Simulation summary

compound & space group & system & theory & remark & result \\
\hline
Sc$_4$Y$_5$Mg & No. 123 & (101) surface plane, 10.2 Å thick layer & r²SCAN & - & DOS near E$_F$ (about ±0.2 eV) 1.621 states/eV per atom \\
Ir$_2$Ti$_2$Ca & No. 139 & (100) surface plane, 6.3 Å thick layer & HSE & - & DOS near E$_F$ (about ±0.2 eV) 0.648 states/eV per atom \\
Pb$_3$Th & - & film with its surfaces parallel to the (111) planes, approximately 11 Å thick, with Sn on the outermost Pb sites & r²SCAN & - & DOS near E$_F$ (about ±0.2 eV) 0.767 states/eV per atom \\
Nb4InTe4Se4 & F-43m & (001) surface, 16.5 Å film & r2SCAN+D3(BJ)-ATM & - & DOS near E$_F$ (about ±0.2 eV) 0.468 states/eV per atom \\
YAl & - & (001) film, about 11 Å thick, with Ga for the outermost Al & HISS & - & DOS near E$_F$ (about ±0.2 eV) 0.579 states/eV per atom \\
Pd2Sn3 & P63/mmc & - & HISS & - & DOS near E$_F$ (about ±0.2 eV) 0.255 states/eV per atom \\
ZnRh$_2$Mo & No. 123 & - & HSEsol & - & DOS near E$_F$ (about ±0.2 eV) 0.425 states/eV per atom; Fermi velocity averaged over the Fermi surface 7.689 10⁵ m/s \\
PtRu$_3$GeSi$_3$ & No. 99 & (110) surface plane, 8.5 Å thick layer & HSE & doubtful & DOS near E$_F$ (about ±0.2 eV) 0.243 states/eV per atom \\
InZr$_5$ & No. 65 & (100) surface plane, 8.8 Å thick layer & N12 & - & DOS near E$_F$ (about ±0.2 eV) 1.452 states/eV per atom \\
Hf5N4 & I4/m & (100) surface, 10.6 Å film & r2SCAN+D3(BJ) & - & DOS near E$_F$ (about ±0.2 eV) 0.473 states/eV per atom \\
PtIr$_2$Fe & - & film with its surfaces parallel to the (100) planes, around 8 Å in thickness & GGA-PBEsol & - & DOS near E$_F$ (about ±0.2 eV) 1.142 states/eV per atom; electron spin polarization in an energy window around E$_F$ -14.30 %; max. atomic spin moment m$_s$ 3.046 μB \\
GaNiV & No. 107 & (110) surface plane, 7.5 Å thick layer & HSE & - & DOS near E$_F$ (about ±0.2 eV) 0.562 states/eV per atom \\
Bi$_2$In$_2$CuAg & No. 22 & (110) surface plane, 7.2 Å thick layer & BEEF-vdW & doubtful & DOS near E$_F$ (about ±0.2 eV) 0.479 states/eV per atom \\
Bi$_2$AgPt & No. 164 & (10-10) surface plane, 3.8 Å thick layer & optB88-vdW & - & DOS near E$_F$ (about ±0.2 eV) 0.282 states/eV per atom \\
Rh2CoSe6 & C2/m & (110) surface, 10.7 Å film & HSE & - & DOS near E$_F$ (about ±0.2 eV) 0.230 states/eV per atom \\
Mg4Cu5Zn & P4/mmm & (110) surface, 4.4 Å film & HSEsol & doubtful & DOS near E$_F$ (about ±0.2 eV) 0.370 states/eV per atom \\
TiHf$_2$Si$_2$ & No. 127 & (101) surface plane, 11.3 Å thick layer & HSEsol & - & DOS near E$_F$ (about ±0.2 eV) 0.562 states/eV per atom \\
Mo$_3$V & No. 71 & (010) surface plane, 8.7 Å thick layer & GGA-PBEsol & doubtful & DOS near E$_F$ (about ±0.2 eV) 0.776 states/eV per atom \\
V3C2 & R-3c & (0001) surface, 4.6 Å film & GGA-PBEsol & - & DOS near E$_F$ (about ±0.2 eV) 0.717 states/eV per atom \\
SnTiZr & No. 139 & (100) surface plane, 7.9 Å thick layer & r²SCAN & - & DOS near E$_F$ (about ±0.2 eV) 0.844 states/eV per atom; electron spin polarization in an energy window around E$_F$ 3.65 %; max. atomic spin moment m$_s$ 1.555 μB \\
CaPtAl & - & (100) film, about 7 Å thick, with Ga for the outermost Al & r²SCAN & - & DOS near E$_F$ (about ±0.2 eV) 0.392 states/eV per atom \\
ScCaB$_4$ & No. 191 & - & DFT-LDA & - & DOS near E$_F$ (about ±0.2 eV) 0.232 states/eV per atom \\
Cu$_4$Au$_3$Rh & No. 12 & - & r2SCAN+SOC & - & DOS near E$_F$ (about ±0.2 eV) 0.310 states/eV per atom \\
MgGa2 & - & (0001) film, about 10 Å thick & rVV10 & doubtful & DOS near E$_F$ (about ±0.2 eV) 0.448 states/eV per atom \\
MgIr2Zn6 & - & (11-20) film, about 7 Å thick ({10-10} on the underlying hexagonal axes), with Ag for the outermost Zn & r²SCAN & - & DOS near E$_F$ (about ±0.2 eV) 0.378 states/eV per atom \\
PtMg$_4$Si$_2$ & No. 166 & (11-20) surface plane, 8.8 Å thick layer & MVS & - & DOS near E$_F$ (about ±0.2 eV) 0.419 states/eV per atom \\
CrMo & - & film with its surfaces parallel to the (010) planes, roughly 11 Å in thickness, corresponding to a {110} face of the cubic parent & GGA-PBEsol & - & DOS near E$_F$ (about ±0.2 eV) 0.953 states/eV per atom \\
orthorhombic Cr$_2$B & - & (010) surface plane, 3.6 Å thick layer & GGA-PBEsol & - & DOS near E$_F$ (about ±0.2 eV) 0.997 states/eV per atom \\
Cu$_2$MoTi$_3$ & No. 123 & (110) surface plane, 8.9 Å thick layer & SG4 & - & DOS near E$_F$ (about ±0.2 eV) 1.211 states/eV per atom \\
PtBaSi$_3$ & No. 107 & (100) surface plane, 11.0 Å thick layer & r2SCAN+SOC & - & DOS near E$_F$ (about ±0.2 eV) 0.394 states/eV per atom \\
Sc4C2F3 & P-3m1 & - & BEEF-vdW & - & DOS near E$_F$ (about ±0.2 eV) 0.324 states/eV per atom \\
IrRu$_3$ & No. 187 & (11-20) surface plane, 8.1 Å thick layer & OFR2 & - & DOS near E$_F$ (about ±0.2 eV) 1.441 states/eV per atom \\